r2SCAN run on trigonal O9 Pb3 Ti1 Zr2 [P3m1, No. 156], neutral Ti antisite on the Pb site (TiPb) (site 2 of 3), supercell of 30 atoms finished: average nearest-neighbor outward relaxation at the defect site = -0.088 Å, maximum atomic displacement in the host lattice = 0.111 Å
PBEsol run on tetragonal Al4 Fe4 Ga4 Sc1 [I4/mmm, No. 139], neutral Fe vacancy (VFe), supercell of 26 atoms finished: average nearest-neighbor outward relaxation at the defect site = -0.010 Å, maximum atomic displacement in the host lattice = 0.084 Å
r2SCAN run on tetragonal Ca2 Cu1 Ge3 Pt4 [P-4m2, No. 115], neutral Ca vacancy (VCa), supercell of 30 atoms finished: average nearest-neighbor outward relaxation at the defect site = -0.018 Å, maximum atomic displacement in the host lattice = 0.073 Å
r2SCAN run on tetragonal In1 Ir4 Y5 [P4/mmm, No. 123], neutral Ir vacancy (VIr) (13-fold site), supercell of 40 atoms finished: average nearest-neighbor outward relaxation at the defect site = 0.002 Å, maximum atomic displacement in the host lattice = 0.091 Å